B₂H₆ on F-functionalized α-cristobalite SiO₂(101) (4.9 F per nm²), coverage 0.61 per nm², intact | r2SCAN+rVV10 | shortest adsorbate-surface H(ads)···Si(surf) contact (non-bonded): 3.21 Å | largest change in B-H bond length on adsorption: 0.004 Å